Simulation summary

compound; symmetry; case; functional; linear thermal expansion coefficient at 300 K from molecular dynamics with a universal interatomic potential [10⁻⁶/K]
hexagonal Ge3Nb2Ti3; P6_3/mcm; temperature: 1600; PET-MAD, by classical dynamics at 300 K; 8.8